Calculated properties

quartz (silicon dioxide) in P3_221, #154, pair made of an O vacancy defect and a substitutional Hf impurity at the Si site, charge -1, spin 1/2, about C1 symmetry, nucleus: O with 2 Si at 1.59 to 1.68 Å, 3.82 Å from the atom with the most spin by hybrid DFT (HSE06) (remark: a lower, rearranged state exists) -> principal ¹⁷O hyperfine value (smallest in size) -22.9 MHz, principal ¹⁷O hyperfine value (middle in size) -23.6 MHz, principal ¹⁷O hyperfine value (largest in size) -29.9 MHz, core-polarization part of the isotropic ¹⁷O hyperfine coupling 1.03 MHz
monoclinic hafnium dioxide, substitutional Ru impurity at the Hf site, charge +2, spin 1, about C1 symmetry, nucleus: O with 1 Ru at 1.85 Å and 2 Hf at 2.25 to 2.26 Å, 1.85 Å from the atom with the most spin by hybrid DFT (HSE06) -> principal ¹⁷O hyperfine value (smallest in size) -4.14 MHz, principal ¹⁷O hyperfine value (middle in size) 6.88 MHz, principal ¹⁷O hyperfine value (largest in size) -34.1 MHz, core-polarization part of the isotropic ¹⁷O hyperfine coupling 12.9 MHz